Simulation summary

Formula & Space group & Method & Calculated band gap [eV] \\
\hline
TiSiAs & P4/nmm & r²SCAN & 0.00 \\